First-principles data

the thermal ALD cycle RuO4 / purge / SiH(CH3)3 / purge for Ru on Ru(0001) (doses: 10 Pa for 2 s then 100 Pa for 10 s, with 5 s purges) was studied in a mean-field microkinetic model on rev-vdW-DF2 (worse than guessing on published processes) (remark: this model missed its lab check; no growth of Ru, with solid SiO2 favoured; that may be false, as this functional puts deposition too far uphill), where its net GPC (Ru, 300 °C) equals 0.00 atoms/nm² and its net GPC (Ru, 400 °C) equals 0.00 atoms/nm².